Simulation summary

wurtzite AlN (P63mc, hexagonal), Al-site Cr (Cr_Al), charge +2, spin 1/2, about Cs symmetry, nucleus: Al with 4 N at 1.87 to 1.97 Å, 3.16 Å from the atom with the most spin, mean of 2 alike; PBEsol on HSE06 geometries (remark: the isotropic part lacks core polarization); isotropic component of the aluminum-27 hyperfine interaction: 15.2 MHz; axial part b of the aluminum-27 hyperfine interaction (A∥ = A_iso + 2b): 1.57 MHz
sapphire (Al2O3), Al-site Mg (Mg_Al), charge +1, spin 1, about C1 symmetry, nucleus: Al with 6 O at 1.83 to 1.99 Å, 6.6 Å from the atom with the most spin; r2SCAN on HSE06 geometries (remark: the isotropic part lacks core polarization); isotropic component of the aluminum-27 hyperfine interaction: -9.78 MHz; axial part b of the aluminum-27 hyperfine interaction (A∥ = A_iso + 2b): 0.27 MHz